Computed values

* the reaction cymene* → cyclo[C(C(CH3)2)CHCHC(CH3)CHCH]* + H* on Ru(10-11), cymene: p-cymene: optB88-vdW//rev-vdW-DF2 (remark: not checked against measurements) reaction energy at infinite separation of the adsorbed species -0.50 eV